| Crystal | Space group | Case | Theory | Average nearest-neighbor distance [Å] | Shortest Pt–neighbor distance in the first coordination shell [Å] | Largest Pt–ligand distance in the first coordination shell [Å] |
|---|---|---|---|---|---|---|
| Mn3PtN | No. 166 | +3% (10-10) biaxial strain, out-of-plane dimension fixed | GGA-PBEsol | 2.091 | 2.716 | 2.777 |